MS-PBEl run on PbYb(101) (No. 123), 13.8 Å thick film finished: density of electronic states g(E) within roughly 0.2 eV on either side of the Fermi level = 0.423 states/eV per atom
optB88-vdW run on Al3Mg3RhSi2(10-10) (No. 189), 17.4 Å thick film finished: density of electronic states g(E) within roughly 0.2 eV on either side of the Fermi level = 0.329 states/eV per atom